{"formula": "Al8NiZr2", "sg": "P4/mmm", "case": "V_Al⁰ (site 2 of 3), 33-atom supercell", "xc": "AM05", "mean density of states in a window of roughly ±0.4 eV centred on E_F [states/eV per atom]": 0.359}